Task: estimate the r²SCAN result for TiNbMn4 [P-3m1] (remark: doubtful: the cells may be in different spin or electronic states, so their differences needn't come from the stated change).
Answer: density ρ 7.892 g cm⁻³, average nearest-neighbor distance 2.469 angstrom, length of lattice vector a 4.743 angstrom and c 7.788 angstrom

Q: What does HSE06+D3 give for a 2D slab of zinc tetracyanoborate (ZnB2C8N8) [P-3m1] (2-layer stack)?
A: The valence band maximum below the vacuum level is 10.81 eV.

Q: What does DFT-LDA give for the point defect v_Cl⁰ (site 4 of 6) in SbBrCl3 [P1] (30-atom host supercell, chemical potentials taken from the elemental phases) (remark: doubtful: it includes the strain energy of another functional's geometry)?
A: The ΔEf is 1.14 eV.

Task: estimate the GGA-PBEsol result for Ta7Mo [Pmmm].
Answer: density of states within about 0.4 eV of the Fermi energy 1.149 states/eV per atom

Q: What does HSE give for the point defect Na_Si in zincblende Si0.5Ge0.5 (1/27 substitution)?
A: The largest on-site spin moment is 0.117 μB.

Q: What does HSE give for Mn2FePtNi2 [P4mm]?
A: The theoretical E_gap is 0.00 eV.

Q: What does r²SCAN give for the La6Co2Ni (10-10) surface [P-31m] (11.9 Å thick film)?
A: The work function φ is 2.84 eV.

Q: What does r²SCAN+SOC give for the point defect Ag_Mg (12-fold site) in anticotunnite magnesium silicide (1/16 substitution)?
A: The density of states within about 0.4 eV of the Fermi energy is 0.216 states/eV per atom.